Simulation summary

1. Bi3SbSe3Te3 [Cm]: PET-MAD-S 1.6+D3(BJ) (machine-learned potential) volume 31.3 Å³ per atom